Calculated properties

1. Ti2NbTe4 [#12], +1.5% equibiaxial strain in (001): PET-OMat-S (machine-learned potential) energy relative to the unstrained cell 3.848 meV/atom, mean in-plane stress, positive in tension 1.589 GPa
2. Ag2CoSiTe4 [#82]: GGA-PBEsol (remark: not the ground state) formation energy 0.0 eV per atom
3. Mg2AuAlTe4 [I-42m]: r²SCAN formation energy -0.7 eV per atom
4. Ba2Au3In4Ga [#115], -1.5% equibiaxial strain in (100): GGA-PBEsol (remark: doubtful) energy relative to the unstrained cell 4.000 meV/atom
5. BaZrO3 [#140], shear strain of +6.75% between the [110] and [001] directions: rigid-ion Morse (force field) (remark: doubtful) energy relative to the unstrained cell 17.53 meV/atom, shear stress 5.664 GPa
6. CH4P2O [P-421m], at 3 GPa: r²SCAN+rVV10 volume 12 Å³ per atom
7. CsVN2 [Fd-3m], +1% uniaxial strain along [110], other dimensions held: HSE calculated smallest direct gap 1.245 eV, energy relative to the unstrained cell 1.016 meV/atom, uniaxial stress, positive in tension 1.971 GPa
8. Nb2WHfO8 [#65]: WC volume 12 Å³ per atom
9. AgAuAl2O4 [#5]: MGGAC calculated smallest direct gap 2.123 eV
10. Li3Y3AgCuZn [#174]: optB88-vdW density of states within about 0.2 eV of the Fermi level 1.001 states/eV per atom
11. Sr2PbB3P3O15 [#5], +1% axial strain in the [100] direction: PET-OMat-S (machine-learned potential) volume 12 Å³ per atom
12. Cu3InS6 [Cmmm]: MACE-MPA-0 (machine-learned potential) (remark: doubtful: it relaxed to a cell whose proportions differ from the given one's by over 8%) lowest optical phonon at the zone centre (negative if imaginary) 34.28 cm⁻¹